First-principles data

## Bi1 S2 Tl1 (R3m)
DFT-HSE06 results
theoretical band gap Eg: 1.13 eV
experiment: Bi1 S2 Tl1 (R-3m): band gap 0.4 eV

## KLiO (P63/mmc)
DFT-HSE06 results
theoretical band gap Eg: 4.22 eV

## B1 Cs1 F2 O3 Zn2 (R32)
DD-r2SCANH with spin-orbit coupling results
theoretical band gap Eg: 8.27 eV

## Ca1 N5 Na3 O7 W4 (P1)
r2SCAN+rVV10 results
theoretical band gap Eg: 1.33 eV

## Be1 Mg1 S2 (I-42d)
DFT-HSE06 results
theoretical band gap Eg: 4.18 eV

## Ca3 O1 Sn1 (P63/mmc)
DFT-HSE06 results
theoretical band gap Eg: 0.80 eV

## Co1 La2 Mn1 O6 (C2/m)
DFT-HSE06 results
theoretical band gap Eg: 2.19 eV

## Al1 F4 Rb1 (P4/mmm)
DFT-r2SCAN results
theoretical band gap Eg: 8.00 eV

## Ba2 H1 N1 (R-3m)
DFT-HSE06 results
theoretical band gap Eg: 1.99 eV

## Ca5 Sb6 Ti2 (Pbam)
DFT-HSE06 results
theoretical band gap Eg: 0.94 eV

## Na1 O3 Rb1 Sn1 (C2/c)
DFT-HSE06 results
theoretical band gap Eg: 3.79 eV

## La2MgTiO6 (P21/c)
DFT-r2SCAN results
theoretical band gap Eg: 2.23 eV